{"compound": "Pt9Sn2Ge", "space_group": "P4/mmm", "method": "HSE06 hybrid DFT", "calculated energy band gap [eV]": 0.00}
{"compound": "TlNiAsBr₆", "space_group": "P312, trigonal", "method": "HSE06 hybrid DFT", "calculated energy band gap [eV]": 2.84}